DFT results

r²SCAN run on wurtzite AlN (P63mc), B on Al's site next to a vacancy of N (remark: B_Al–v_N can rearrange into a lower defect) finished: transition level above valence band (+3/+2) = 0.70 eV, transition level above valence band (+2/+1) = 0.89 eV, transition level above valence band (+1/0) = 3.96 eV, transition level above valence band (0/-1) = 4.19 eV